{"formula": "Te4O9", "sg": "R-3", "xc": "G0W0 with spin-orbit coupling", "theoretical energy gap [eV]": 4.16}
{"formula": "CoPdSb2", "sg": "P-3m1", "xc": "r2SCAN+rVV10", "theoretical energy gap [eV]": 0.00}